At the r²SCAN+rVV10 level, Si62C20H13O5 glass (density 2.374 g/cm³) (remark: a learned potential made the glass) shows a Young's modulus of 130.770 GPa, a mean bond length of 2.115 Å, a formation energy of -0.002 eV/atom and a pressure of -0.375 GPa. At the r²SCAN+rVV10 level, Si58N42 glass (density 2.800 g/cm³) (remark: a learned potential made the glass) shows a Young's modulus of 200.875 GPa, a mean coordination of 3.590, a mean bond length of 1.928 Å, a formation energy of -0.645 eV/atom and a pressure of -0.009 GPa. At the r²SCAN+rVV10 level, Si50N34H16 glass (density 2.310 g/cm³) (remark: a learned potential made the glass) shows a Young's modulus of 124.244 GPa, a mean coordination of 3.571, a mean bond length of 1.941 Å, a formation energy of -0.526 eV/atom and a pressure of -1.812 GPa. According to r²SCAN+rVV10, C95H5 glass (density 3.152 g/cm³) (remark: a learned potential made the glass) has a Young's modulus of 761.128 GPa, a mean coordination of 3.761, a mean bond length of 1.521 Å, a formation energy of 0.572 eV/atom and a pressure of 13.414 GPa.